According to ωB97M-V/SMD//B3LYP-D4 with 12 explicit outer waters and a learned potential's vibrations, the aqueous conversion of [TaO(OH)3(H2O)2] (octahedral, singlet) to [Ta(OH)5(H2O)] (octahedral, singlet) (atom balance closed with H2O(liq)) (remark: not checked against measurements; unsure by about 10 kJ/mol) has a standard-state Gibbs free energy change (25 °C) of 1.0 kJ/mol.